DFT results

rev-vdW-DF2 gives NbO$_8$Ti$_2$V in Cmm2, No. 35 (ε_[010] = +3.6%, uniaxial) a net spin moment of 0.2 μ_B/atom.